{"formula": "cubic Al (aluminium)", "sg": "Fm-3m, No. 225", "case": "(775) surface plane, stepped surface with (111) terraces, unreconstructed", "experimental value": "Al (Fm-3m): mean surface energy = 0.98 J/m² (crystal-vapor)", "xc": "RPBE on rescaled PBEsol geometries", "remark": "not checked against measurements", "surface energy [J/m2]": 0.82}
{"formula": "bare RuAl (110) substrate", "case": "N atom (bonded to 2 C and Zr, and to Al of the surface) of intact adsorbed ZrCp(NMe2)3, surface concentration Γ = 1.00 nm⁻²", "xc": "r²SCAN+rVV10", "bond length N-C [Å]": 1.45, "bond length N-Zr [Å]": 2.17, "bond length N-Al (to the surface) [Å]": 2.25, "height above the adsorbate-free surface's top heavy atom [Å]": 2.3}